Within ωB97X-D3(BJ), the formation of SiH(CH3)2 and HBr from SiH2(CH3)2 and a free Br atom via gas-phase abstraction is found to have a Si-H distance (reacting bond in the first reactant) of 1.49 Å, a Si-H Mayer bond order (reacting bond in the first reactant) of 0.95 and a Hirshfeld charge on the Si in the first reactant of 0.34 e. the aqueous equilibrium [Ga(C3H2O4)(H2O)4]⁺ ⇌ [Ga(C3H2O4)(OH)(H2O)3] + H⁺ (ligand, in any protonation state: malonate) was studied in PBE0-D3(BJ)/SMD//B3LYP-D4 with no outer waters and a literature proton hydration energy (remark: the same calculation in ωB97M-V/SMD missed its lab check; the method's mean absolute error on like measurements is 4.1 log units), where its pKa at 25 °C equals 1.8.